formula	space group	system	experiment	theory	remark	result
Sn₂GeSe₆	-	atomically thin sheet, biaxial strain ε∥ = +3%	-	DFT-PBE	-	orientationally averaged effective hole mass (harmonic average) 0.361 m₀; E_strained − E_unstrained 17.60 meV per atom; average in-plane stress σ2D (+ tensile, − compressive) 2.074 N/m
ordered Sn₀.₁₂₅Si₀.₈₇₅C	R3m	ε = -1.5% along [0001], all other strain components zero	-	DFT-PBE	doubtful: the gap is so narrow that the bands may be inverted	orientationally averaged effective hole mass (harmonic average) 0.631 m₀
cadmium zinc aluminum oxide (CdZnAl₄O₈)	F4̄3m	+1.5% [110] uniaxial strain	-	DFT (LDA)	doubtful	orientationally averaged effective hole mass (harmonic average) 0.867 m₀
ordered Na₀.₅Li₀.₅C	Imm2	-	-	PBE+D4	-	orientationally averaged effective hole mass (harmonic average) 1.706 m₀
lithium niobium oxide (Li₂Nb₄O₁₁)	C2/m	-	-	PBE+D3(BJ)	doubtful	orientationally averaged effective hole mass (harmonic average) 2.382 m₀
ordered MgCl₁.₅Br₀.₅	P3m1	-	-	PBE+D4	-	orientationally averaged effective hole mass (harmonic average) 0.871 m₀
SnSi₅C₆	Cm	(001) biaxial strain, ε∥ = -3.6%, ε⊥ = 0	-	GFN1-xTB (tight binding)	-	orientationally averaged effective hole mass (harmonic average) 1.285 m₀; E_strained − E_unstrained 48.17 meV per atom; mean in-plane stress σ∥ (positive = tensile) -19.98 GPa
BiCl3	-	sheet, on the lattice of YCl3	-	DFT (LDA)	-	orientationally averaged effective hole mass (harmonic average) 2.105 m₀
scandium gallium nitride (Sc₅GaN₆)	P2/m	lattice parameters set to Sc₅InN₆ values	-	RPBE	-	orientationally averaged effective hole mass (harmonic average) 0.389 m₀
sodium lithium bismuth oxide (NaLiBi₂O₆)	R3	-	-	WC	doubtful	orientationally averaged effective hole mass (harmonic average) 4.934 m₀
Na₂CO₃	C2/m	-1.5% (001) biaxial strain	-	DFT (r2SCAN)	doubtful	orientationally averaged effective hole mass (harmonic average) 2.799 m₀
zinc-blende ZnTe	-	+3.6% (001) biaxial strain	unstrained ZnTe (zinc blende, F-43m): hole mass = 0.6 m_e (single value)	DFT (LDA)	-	orientationally averaged effective hole mass (harmonic average) 0.166 m₀; E_strained − E_unstrained 14.54 meV per atom; mean in-plane stress σ∥ (positive = tensile) 2.344 GPa
Si3GeO8	Pmmm	+1.5% uniaxial strain along [100]	-	DFT (LDA)	-	orientationally averaged effective hole mass (harmonic average) 1.232 m₀
gallium aluminum phosphide (GaAl₆P₇)	I4̄m2	-	-	DFT-PBEsol	-	orientationally averaged effective hole mass (harmonic average) 0.332 m₀
cubic perovskite SrZrO₃	-	-	-	TASK	doubtful	orientationally averaged effective hole mass (harmonic average) 1.081 m₀
CdZn3O4	Cm	+2% uniaxial strain along [100]	-	PBE+D3(BJ)	-	orientationally averaged effective hole mass (harmonic average) 0.301 m₀
BaPbN₂C₂S₂Cl₂	Pm	-	-	DFT-PBEsol	doubtful	orientationally averaged effective hole mass (harmonic average) 0.949 m₀
Pb₄SSeTe₂	Pm	-	-	rev-vdW-DF2	doubtful	orientationally averaged effective hole mass (harmonic average) 0.143 m₀
WMoS₂Se₂	P3m1	+1.5% (0001) biaxial strain	-	PBE+D3(BJ)	-	orientationally averaged effective hole mass (harmonic average) 0.723 m₀; E_strained − E_unstrained 6.162 meV per atom; mean in-plane stress σ∥ (positive = tensile) 3.664 GPa
GaB₄N₃P₂	R3m	-	-	GFN1-xTB (tight binding)	-	orientationally averaged effective hole mass (harmonic average) 0.394 m₀; VRH shear modulus G 113.3 GPa; E_VRH 283.8 GPa; C11 314.1 GPa; C12 127.6 GPa
ordered Zr₀.₂₅Hf₀.₇₅O₂	C2/m	external pressure of 6 GPa	-	DFT-PBE	-	orientationally averaged effective hole mass (harmonic average) 1.931 m₀
Sr2HfZrO6	P4/mmm	on the lattice of Sr2HfTiO6	-	DFT-PBE	doubtful	orientationally averaged effective hole mass (harmonic average) 1.191 m₀
tantalum niobium oxide (TaNbO₅)	Pmm2	-	-	DFT-PBEsol	-	orientationally averaged effective hole mass (harmonic average) 1.999 m₀
GeSi₂O₆	C2	-	-	mBJ	doubtful	orientationally averaged effective hole mass (harmonic average) 3.972 m₀
cesium sodium indium chloride (Cs₂NaInCl₆)	Fm3̄m	(001) biaxial strain, ε∥ = +1.6%, ε⊥ = 0	-	DFT-PBE	doubtful	orientationally averaged effective hole mass (harmonic average) 1.740 m₀
cadmium zinc selenide (Cd₂ZnSe₃)	I4̄m2	-	-	DFT-PBE	-	orientationally averaged effective hole mass (harmonic average) 0.164 m₀
Mg5Zn2O7	R-3m	-	-	DFT-PBEsol	-	orientationally averaged effective hole mass (harmonic average) 1.175 m₀; VRH shear modulus G 101.0 GPa; E_VRH 252.3 GPa; C11 322.1 GPa; C12 95.43 GPa
RbKO8Br2	R3m	-	-	DFT (LDA)	doubtful	orientationally averaged effective hole mass (harmonic average) 1.889 m₀
tetragonal K₂SnCl₆	P4/mnc	-3% [001] uniaxial strain	-	rSCAN	doubtful	orientationally averaged effective hole mass (harmonic average) 1.463 m₀
LiBiF4	R-3m	-	-	PBE+D3	doubtful	orientationally averaged effective hole mass (harmonic average) 5.359 m₀
Ge3Si3N8	P-6	+3% biaxial strain in the (0001) plane	-	DFT-PBEsol	doubtful	orientationally averaged effective hole mass (harmonic average) 1.904 m₀; E_strained − E_unstrained 28.63 meV per atom
Mg₂Zn₂S₃Se	Amm2	+2% (100) biaxial strain	-	DFT-PBE	-	orientationally averaged effective hole mass (harmonic average) 0.503 m₀; E_strained − E_unstrained 5.887 meV per atom; mean in-plane stress σ∥ (positive = tensile) 2.163 GPa